Simulation summary

Fe7Si in I4/mmm by DFT-PBEsol (remark: without LO-TO splitting) -> highest Γ-point phonon frequency 360 1/cm
L10 PdNi by DFT-PBEsol (remark: without LO-TO splitting) -> highest Γ-point phonon frequency 256 1/cm
Zn3CdHfO6 in R3m by MACE-MPA-0 (machine-learned potential) (remark: without LO-TO splitting) -> highest Γ-point phonon frequency 613 1/cm
GaNbTiC in P-6m2, hexagonal by DFT-PBEsol (remark: without LO-TO splitting) -> highest Γ-point phonon frequency 659 1/cm
Zn3Cd2S3Te2 in R3m, rhombohedral by MACE-MPA-0 (machine-learned potential) (remark: without LO-TO splitting) -> highest Γ-point phonon frequency 273 1/cm
GaAuHf in P-62m, hexagonal by DFT-PBEsol (remark: without LO-TO splitting) -> highest Γ-point phonon frequency 182 1/cm
CoAl5 in P4/mmm by DFT-PBEsol (remark: without LO-TO splitting) -> highest Γ-point phonon frequency 335 1/cm
NaSeO4 in P-1, triclinic by MACE-MPA-0 (machine-learned potential) (remark: without LO-TO splitting) -> highest Γ-point phonon frequency 836 1/cm
RhCoInAl in F-43m by DFT-PBEsol (remark: without LO-TO splitting) -> highest Γ-point phonon frequency 266 1/cm
AmOI, sheet by DFT-PBEsol (remark: without LO-TO splitting) -> highest Γ-point phonon frequency 441 1/cm
Ti3ScN4 in P6_3/mmc, hexagonal by DFT-r2SCAN (remark: without LO-TO splitting) -> highest Γ-point phonon frequency 633 1/cm
Al2InScN4 in P3m1, trigonal by PET-OMat-S (machine-learned potential) (remark: without LO-TO splitting) -> highest Γ-point phonon frequency 774 1/cm